Calculated properties

formula; system; method; remark; IR intensity loss per cell (equivalent single line of the same peak height) [km/mol]
otherwise bare Si(001)-2×1; loss peak (mostly the Si-H stretch of SiH bonded to three Si) in the infrared difference spectrum (after less before, reacting groups only, field normal to the surface, 20 cm-1 line width) of the step H* + Cl* → HCl(g) (at neighbouring atoms of two dimers in one row (Si-H and Ge-Cl)), 2.4 nm² cell; r2SCAN+rVV10; "not checked against measurements; this method's intensities are noisy on Si and Ge, and weak ones by twofold or more; the product may have lower forms"; 8.1
a-SiO₂ (4.1 OH/nm²); "loss peak (mostly the O-H stretch of OH bonded to Si; the lower in wavenumber of 2 such) in the infrared difference spectrum (after less before, reacting groups only, field normal to the surface, 20 cm-1 line width) of the step O-H* + Si(nPr)Cl3 → O-Si(nPr)Cl2* + HCl, 1.5 nm² cell"; r2SCAN+rVV10; "not checked against measurements; one small patch, and a learned potential made the glass; the product may have lower forms"; 5.3